With ωB97M-V//r2SCAN+rVV10, we obtain for hexafluoroacetylacetone (enol) adsorbed on fluorinated wurtzite ZnO(10-10), with 11.9 F per nm² (non-dissociative adsorption, θ = 0.75 nm⁻²) (remark: not checked against measurements; the surface is metastable, as it has a lower form; at best metastable, as a reacted form is lower in r2SCAN+rVV10; a bond of the surface opens) an adsorption energy (negative if bound) of -0.95 eV.
With B2GP-PLYP-D3(BJ)//ωB97X-D3(BJ), we obtain for the gas-phase dissociative ionization e⁻ + Ir(OMe)2 → Ir(OMe) + OCH3⁺ (rearranged) + 2 e⁻ (remark: not checked against measurements; a ground state's spin is unsure) a thermochemical threshold energy at 0 K of 10.90 eV.
With HISS, we obtain for the complex formed by Hf substituting for Si and the H interstitial in α-quartz silica (total magnetic moment 1 μB for q = 0 and 0 μB for q = -1, metastable configuration at q = -1) (remark: one charge is never the lowest (negative U); such values missed their lab check) a vertical emission energy if radiative (electron capture at charge 0) of 1.61 eV, a vertical photoionization energy (electron release from charge -1) of 5.92 eV, a vertical emission energy if radiative (hole capture at charge -1) of 3.06 eV and a vertical photoionization energy (hole release from charge 0) of 7.36 eV.
With r2SCAN+rVV10, we obtain for the band of the symmetric C-H stretch of CH2 bonded to C and Zn (one mode per cell) at the reacting site after the step O-H* + ZnEt2 → O-ZnEt* + C2H6 on hydroxylated (-111)-oriented monoclinic HfO₂ surface with 2.3 × 10¹⁴ terminal and 2.3 × 10¹⁴ bridging OH per cm² (cell area 1.3 nm²) (remark: the product may have lower forms) a mean length of the stretching bonds of 1.096 Å and a Cartesian force constant between the bond's two atoms (along the bond) of 29.3 eV/Å².
Calculations on an isolated system of one neutral bromine atom and one neutral tin atom (lowest-energy state found, μ > 0 for Sn(δ+) polarity) with scalar-relativistic r2SCAN yield a dipole moment (0.3 Å apart) of -3.08 D, a dipole moment (0.35 Å apart) of -3.54 D, a dipole moment (0.4 Å apart) of 4.18 D, a dipole moment (0.45 Å apart) of -3.43 D, a dipole moment (0.5 Å apart) of -4.12 D and a dipole moment (0.6 Å apart) of -2.51 D.
Calculations on one NH3 molecule in amorphous hydrogenated carbon (a-C:H) containing 36 at.% hydrogen (C₉₆H₅₄ model) (most favorable site in one cell, center to nearest glass atom 2.67 Å before insertion, shortest contact after insertion 2.36 Å for H–H, no thermal motion) with r2SCAN+rVV10 (remark: the glass is a bond-switching model; for the intact gas, which may also react with the glass) yield a harmonic wavenumber of the guest with the glass held still (7th highest mode) of 240 cm-1, a harmonic wavenumber of the guest with the glass held still (8th highest mode) of 220 cm-1, a harmonic wavenumber of the guest with the glass held still (9th highest mode) of 170 cm-1, a harmonic wavenumber of the guest with the glass held still (10th highest mode) of 110 cm-1, a harmonic wavenumber of the guest with the glass held still (11th highest mode) of 80 cm-1 and a harmonic wavenumber of the guest with the glass held still (12th highest mode) of 60 cm-1.
Calculations on the reactant complex of the gas-phase ligand exchange Ni(CH2CHCH2)Cp + Al(CH3)3 → Ni(CH3)Cp + Al(CH2CHCH2)(CH3)2 (spin multiplicity 1) with ωB97X-D3(BJ) yield a Al-C distance (bond that the reaction forms) of 3.43 Å and a Al-C Mayer bond order (bond that the reaction forms) of 0.00.
Calculations on Si substituting for Al at the (111) coherent twin boundary in cubic scandium trialuminide in #221 (twinned by reflection) with PBEsol on rescaled r2SCAN geometries (VASP) (remark: not checked against measurements) yield a segregation energy (on the site nearest the fault plane, negative if bound) of -0.111 eV.
With r2SCAN+rVV10, we obtain for an isolated slab with 6 metal-atom layers built from bulk P21/c ZrO₂ in the (100) orientation (biaxial strain ε = +1.5%, bare surfaces) (remark: not checked against measurements) an effective coordination number in cation layer 1 (counted from the surface, mean of both faces) of 5.1, an effective coordination number in cation layer 2 (counted from the surface, mean of both faces) of 6.6 and an effective coordination number in cation layer 3 (counted from the surface, mean of both faces) of 6.7.
Calculations on atomic Cl adsorbed on Mo/N-terminated β-Mo2N(001) with rev-vdW-DF2 (remark: this method missed its lab check) yield an adsorption energy (negative if bound) of -4.24 eV and a formation energy (against HCl(g) and H2(g)) of -1.96 eV.
Calculations on an ordered monolayer of the thiol C12H26S (R-SH → RS* + H*, R = dodecyl, H* on a surface anion) on bare (10-10) surface of GaN (packing density 4.06 molecules/nm², 2 per supercell) with optB88-vdW on rev-vdW-DF2 geometries (remark: this kind of calculation missed its lab check; such changes were mostly too negative) yield a change in work function on coating (the step in the vacuum level, with no band bending) of -0.86 eV.
With r2SCAN+rVV10, we obtain for polar orthorhombic ZrO₂ containing Si on 3.12% of cation sites and uncompensated V_O on 1.56% of O sites (zero stress, single Zr₃₁SiO₆₃ SQS, single domain, axis 1 ∥ long axis, axis 3 ∥ P (fluorite reference)) (remark: not checked against measurements) a piezoelectric constant d33 of -3.6 pm/V, a piezoelectric constant d31 of -2.2 pm/V, a piezoelectric constant d32 of -2.2 pm/V, a piezoelectric constant d15 of -3.2 pm/V, a piezoelectric constant d24 of 15.3 pm/V and a piezoelectric constant d33,f of a clamped film (along c) of -4.93 pm/V.
Calculations on a vacancy of N in Si2N2O in Cmc21 (net spin 0 μB at charge +3 and 1 μB at charge +2) with HSE (remark: the same atoms are lower as another defect; one charge is never the lowest (negative U); one vibration describes it poorly; such barriers missed their lab check, and real ones can be far lower) yield a Marcus capture barrier (electron capture at charge +3) of 1.06 eV, a classical capture barrier from the configuration-coordinate curves (hole capture at charge +2) of 0.31 eV and a Marcus capture barrier (hole capture at charge +2) of 0.26 eV.
Calculations on the band of the bend of NH bonded to two Si (mixed with the torsion of NH2 bonded to Si; the 4th highest in wavenumber of 4 such; one mode per cell) at the reacting site before the step N-HfCl3* + NH3 → N-HfCl2(NH2)* + HCl (earlier: HfCl4 binds at N-H and loses Cl as HCl) on β-Si₃N₄(0001) with 6.0 NH₂/nm² and 6.0 NH/nm² (cell area 1.5 nm²) with GGA-PBEsol (remark: not checked against measurements; rough, from few k-points) yield an infrared intensity (per cell, summed over both in-plane directions) of 19 km/mol.
Calculations on an O atom (bonded to 3 Ga; 3.53 Å from the defect) at interstitial H (charge +1; as a hydroxyl; nearest metals Ga at 2.5 Å, Ga at 2.6 Å, Ga at 2.9 Å, Ga at 3.0 Å and Ga at 3.3 Å) in non-crystalline Ga₂O₃ with HSE06 on r2SCAN geometries (remark: such values missed their lab check; a learned potential made the glass) yield a quadrupole coupling C_Q of ¹⁷O of 6.29 MHz.
Calculations on an O atom (bonded to 4 Zn; 3.06 Å from the defect) at an O vacancy holding two H (charge +2; as one H on metal and a hydroxyl; the missing O was bonded to 1 Ga and 2 Zn; nearest metals Ga at 1.8 Å, Zn at 1.9 Å, Zn at 2.9 Å, Ga at 3.3 Å and Zn at 3.4 Å) in amorphous oxide with a metal composition of In:Ga:Zn = 1:1:4 with LAK on r2SCAN geometries (remark: such values missed their lab check; a learned potential made the glass) yield a quadrupole coupling C_Q of ¹⁷O of -2.45 MHz.